Simulation summary

Q: What does DFT-r2SCAN give for the (001) Mg15Te4Se11 surface (No. 4)?
A: The surface energy is 0.45 J/m².

Task: estimate the r²SCAN+rVV10 result for the (102) Al2GeSe surface (No. 122).
Answer: surface energy 0.90 J/m²

Q: What does DFT-r2SCAN give for the (10-10) surface of Si37C35 (P3m1)?
A: The surface energy is 2.26 J/m².

Q: What does r²SCAN+rVV10 give for the (0001) AlAsO3 surface (No. 182)?
A: The surface energy is 0.13 J/m².

Q: What does DFT-r2SCAN give for the (100) surface of HfNi7 (Fm-3m)?
A: The surface energy is 2.32 J/m².

Task: estimate the DFT-r2SCAN result for the (0001) Zr5Sc2Li2N8 surface (No. 156).
Answer: surface energy 0.55 J/m²

Task: estimate the DFT-r2SCAN result for the (30-31) surface of Ni3Ga2Ge (P-6m2) (no spin).
Answer: surface energy 1.69 J/m²

Task: estimate the DFT-r2SCAN result for the (110) CaB6 surface (No. 221).
Answer: surface energy 2.31 J/m²

Q: What does r²SCAN+D4 give for the (001) AlTeO4H surface (No. 11)?
A: The surface energy is 0.36 J/m².

Task: estimate the DFT-r2SCAN result for the (21-31) surface of Ti5Si (R32).
Answer: surface energy 2.20 J/m²

Q: What does r²SCAN+U+rVV10 give for the (111) surface of CuReO4 (P-43m) (remark: may be polar)?
A: The surface energy is 0.58 J/m².

Q: What does r²SCAN+U give for the (011) CrMn2SbO6 surface (No. 14)?
A: The surface energy is 1.24 J/m².

Q: What does DFT-r2SCAN give for the (110) ordered Ga0.5Al0.5N surface (No. 122)?
A: The surface energy is 2.28 J/m².

Task: estimate the r²SCAN+rVV10 result for the (011) surface of Th2Te3Se (P21/m).
Answer: surface energy 0.70 J/m²

Q: What does DFT-r2SCAN give for the (110) surface of Cd2(SO4)S (I-42d)?
A: The surface energy is 0.26 J/m².

Task: estimate the DFT-r2SCAN result for the (11-21) Ga5La3GeO14 surface (No. 150).
Answer: surface energy 1.10 J/m²

Q: What does DFT-r2SCAN give for the (110) surface of Ga3BAs4 (Pmn21)?
A: The surface energy is 0.66 J/m².

Q: What does DFT-r2SCAN give for the (1-11) MoY7Si8O28 surface (No. 1)?
A: The surface energy is 1.24 J/m².

Task: estimate the DFT-r2SCAN result for the (111) surface of NbNi6Al (Pm-3m) (no spin).
Answer: surface energy 2.31 J/m²

Q: What does r²SCAN+rVV10 give for the (0001) surface of Bi10Se3 (R-3m)?
A: The surface energy is 0.26 J/m².

Q: What does DFT-r2SCAN give for the (10-10) Ti6ON surface (No. 163)?
A: The surface energy is 2.15 J/m².

Q: What does DFT-r2SCAN give for the (100) surface of NiGeAs (Pmn21) (no spin)?
A: The surface energy is 1.09 J/m².

Task: estimate the DFT-r2SCAN result for the (10-14) Zr3Hf2N4 surface (No. 164).
Answer: surface energy 1.80 J/m²

Q: What does DFT-r2SCAN give for the (10-11) InTa36Si17C18 surface (No. 187)?
A: The surface energy is 2.27 J/m².

Q: What does DFT-r2SCAN give for the (10-10) MgB surface (No. 166) (terminated at a different atomic plane)?
A: The surface energy is 1.69 J/m².

Q: What does DFT-r2SCAN give for the (100) Co3NbTa2Si3 surface (No. 44) (without spin polarization)?
A: The surface energy is 2.98 J/m².

Task: estimate the r²SCAN+rVV10 result for the (110) CuTbS2 surface (No. 14).
Answer: surface energy 0.91 J/m²

Task: estimate the DFT-r2SCAN result for the (01-12) TaBiCaSrO6 surface (No. 146) (remark: perhaps lowered by a distortion).
Answer: surface energy 1.07 J/m²

Q: What does DFT-r2SCAN give for the (0001) Ti14Na6N21 surface (No. 147)?
A: The surface energy is 1.06 J/m².

Task: estimate the DFT-r2SCAN result for the (100) surface of LiAgBeSiS4 (I-4).
Answer: surface energy 0.55 J/m²

Q: What does r²SCAN+rVV10 give for the (201) C3S2 surface (No. 64)?
A: The surface energy is 0.11 J/m².

Q: What does DFT-r2SCAN give for the (11-20) surface of ScZr2Ni2 (R-3) (no spin)?
A: The surface energy is 1.66 J/m².